Calculated properties

According to HSE, a V_O–La complex (2 La in place of 2 Hf adjacent to the vacancy) near the HfO2/SiO2 interface (both amorphous) (a-HfO2 side of interface 1, d = 2.7 Å) (remark: one site in one model; includes a wider rearrangement of the stack; a lower structure may be missing; a hybrid's energy for a metal is a doubtful reference; not checked against measurements) has a passivation reaction energy (negative if exothermic) exchanging atoms with double hcp La and hcp Hf (Fermi level at mid-gap of amorphous HfO2) of -0.40 eV.